Formula	Method	Pt–C distance in the transition state, breaking bond [Å]	abs(ν_imag) at the TS, rigid slab [cm^-1]	q_Bader(ads) at the TS [e]	ZPE correction to the forward barrier [eV]
the reaction Pt(CH3)2(CO)* → Pt(CH3)2* + CO* on Si-terminated PtSi(011) (axes b < a < c)	rev-vdW-DF2	3.14	7	-1.02	-0.04